Simulation summary

[PBEsol] Ti2Fe2Rh2InAl (P-4m2, no. 115): bulk elastic modulus = 205 GPa
[PBEsol] Ag3Mn3VTe8 (R-3m, no. 166): bulk elastic modulus = 53 GPa
[PBEsol] WPt6Ga (P4/mmm): bulk elastic modulus = 270 GPa
[r2SCAN] ScRuSn5 (P4/mmm): bulk elastic modulus = 83 GPa
[PBEsol] PdPbS (Pca21, no. 29): bulk elastic modulus = 99 GPa
[optB88-vdW] CdGeCl6 (R-3, no. 148): bulk elastic modulus = 37 GPa
[PBEsol] Cr2Ru (P-3m1, no. 164) (remark: doubtful): bulk elastic modulus = 239 GPa
[B3LYP] cubic NaTaO3 (Pm-3m): bulk elastic modulus = 206 GPa
[MACE-MPA-0 (machine-learned potential)] Cr5Ni3 (Cmmm, no. 65): bulk elastic modulus = 186 GPa
[r2SCAN] Ni2AuAgSb4 (P2/m): bulk elastic modulus = 95 GPa
[PET-OMat-S (machine-learned potential)] Ba6AlSbAs (P-6, no. 174): bulk elastic modulus = 22 GPa
[SevenNet-0 (machine-learned potential)] NiPt2Al4 (C2/m): bulk elastic modulus = 121 GPa
[HSE06] CaPdPO6 (P312, no. 149): bulk elastic modulus = 132 GPa
[SevenNet-l3i5 (machine-learned potential)] NbMn8Co3 (P3m1): bulk elastic modulus = 171 GPa
[MACE-MPA-0 (machine-learned potential)] BaZrPd2Sb2 (P-3m1, no. 164): bulk elastic modulus = 57 GPa
[PET-OMat-S (machine-learned potential)] In3GaAsSb3 (R3m): bulk elastic modulus = 39 GPa